Within PBEsol ΔSCF on r2SCAN+rVV10 geometries, a surface Ge atom (bonded to 3 Ge, and to Ge of the adsorbate; 0.4 Å below the adsorbate-free surface's top heavy atom) beside reacted GeCl4 (split into Cl2Ge (on Ge) and 2 × Cl (on Ge)) on pristine p(2×2)-reconstructed Ge(100) with buckled dimers (surface coverage 0.78 nm⁻²) (remark: its lab check passed, but had no case like this; a 3p hole stands in for the 3d one; other products may be lower) is found to have a core-level Ge 3d5/2 binding energy (from the vacuum level of the adsorbate-free surface, calibrated to one measured line) of 33.76 eV and a core-level Ge 3d5/2 binding-energy shift (relative to the substrate's own line) of -0.06 eV.